Calculations on the reaction Si-H* + Ge2H6 → Si-GeH3* + GeH4 (ligand exchange on a hydrogen-ended surface; GeH3 = germyl) on H:Si(100)-2×1 with both atoms of every dimer singly terminated (1.18 nm² cell) with r²SCAN+rVV10 yield a product bond length r(Ge–Si) for the newly formed bond of 2.83 Å.